{"compound": "CuIn2WO4", "space_group": "P-1", "method": "r2SCAN", "formation energy [eV per atom]": -1.52}
{"compound": "Fe6C", "space_group": "C2/m, monoclinic", "method": "r2SCAN", "formation energy [eV per atom]": 0.10}
{"compound": "Ti4MoNi3", "space_group": "P4/mmm, tetragonal", "method": "r2SCAN", "formation energy [eV per atom]": -0.29}
{"compound": "Hf3V2C2", "space_group": "I4/mmm, tetragonal", "method": "PBEsol", "formation energy [eV per atom]": -0.46}
{"compound": "CuPtMo2S6", "space_group": "P-3m1, trigonal", "method": "r2SCAN+rVV10", "formation energy [eV per atom]": -0.71}
{"compound": "Sr2Cu3Co2N3", "space_group": "P4_2/mmc, tetragonal", "method": "r2SCAN", "formation energy [eV per atom]": -0.22}
{"compound": "ScAg3GaBi3", "space_group": "P6_3/mmc, hexagonal", "method": "r2SCAN+rVV10", "formation energy [eV per atom]": 0.01}
{"compound": "Y2Sc2ZrP3", "space_group": "Ama2, orthorhombic", "method": "r2SCAN+rVV10", "formation energy [eV per atom]": -1.32}
{"compound": "NiRh2Sb3", "space_group": "P21/m", "system": "no spin", "method": "r2SCAN+rVV10", "formation energy [eV per atom]": -0.43}
{"compound": "AuTaO4", "space_group": "I212121", "method": "r2SCAN", "formation energy [eV per atom]": -1.72}
{"compound": "ZrTa2Zn", "space_group": "F-43m, cubic", "method": "r2SCAN", "formation energy [eV per atom]": 0.10}
{"compound": "Al2Se3", "space_group": "Pnma, orthorhombic", "method": "r2SCAN+rVV10", "formation energy [eV per atom]": -0.96, "experimental value": "Al2Se3 (phase not stated): formation enthalpy = -129 kcal/mol (298 K)"}
{"compound": "VSeF2", "space_group": "P2_1, monoclinic", "method": "r2SCAN+U+rVV10", "formation energy [eV per atom]": -2.23}
{"compound": "CrRuTe3", "space_group": "P21/m", "method": "r2SCAN+rVV10", "formation energy [eV per atom]": -0.34}
{"compound": "Sc3O5", "space_group": "C2/c, monoclinic", "method": "r2SCAN", "formation energy [eV per atom]": -3.51}
{"compound": "BaScCo3", "space_group": "P3m1, trigonal", "method": "r2SCAN", "formation energy [eV per atom]": -0.12}
{"compound": "La2MgSnTe6", "space_group": "P4mm, tetragonal", "method": "r2SCAN+rVV10", "formation energy [eV per atom]": -1.20}
{"compound": "Hf6AlP2", "space_group": "C2/c", "method": "r2SCAN+rVV10", "formation energy [eV per atom]": -0.90}
{"compound": "CdFe2HfO6", "space_group": "Pbcm, orthorhombic", "method": "r2SCAN+U", "formation energy [eV per atom]": -2.23}
{"compound": "Sc2RuZn", "space_group": "P4/mmm", "method": "r2SCAN+rVV10", "formation energy [eV per atom]": -0.55}
{"compound": "KFeB3As", "space_group": "I4/mmm, tetragonal", "method": "r2SCAN", "formation energy [eV per atom]": -0.18}
{"compound": "ZrW", "space_group": "Fd-3m", "method": "r2SCAN", "formation energy [eV per atom]": 0.18}
{"compound": "Cu2PtRuO5", "space_group": "P2/m, monoclinic", "method": "r2SCAN", "formation energy [eV per atom]": -0.76}
{"compound": "CoZn", "space_group": "P4/mmm, tetragonal", "method": "r2SCAN", "formation energy [eV per atom]": 0.01}
{"compound": "BaCoInO4", "space_group": "P2_1/m, monoclinic", "method": "r2SCAN+U", "formation energy [eV per atom]": -1.95}
{"compound": "NaAuHfO3", "space_group": "C2/m, monoclinic", "system": "spin-restricted", "method": "r2SCAN", "formation energy [eV per atom]": -2.35}
{"compound": "TaIrGe", "space_group": "F-43m, cubic", "method": "r2SCAN", "formation energy [eV per atom]": -0.71}
{"compound": "Ga(CO3)F", "space_group": "P2/c, monoclinic", "method": "r2SCAN+rVV10", "formation energy [eV per atom]": -1.95}
{"compound": "rock-salt LaP", "space_group": "Fm-3m, cubic", "method": "HSE06", "formation energy [eV per atom]": -1.79, "experimental value": "formation enthalpy = -72.2 kcal/mol, or -1.57 eV/atom (NaCl type)"}
{"compound": "Pd5Ag2Si3", "space_group": "P-1, triclinic", "method": "r2SCAN", "formation energy [eV per atom]": -0.47}
{"compound": "LiHgPb2", "space_group": "Pmmm, orthorhombic", "method": "r2SCAN", "formation energy [eV per atom]": -0.14}
{"compound": "NaCuO2", "space_group": "C2/m", "method": "r2SCAN+U", "formation energy [eV per atom]": -1.14}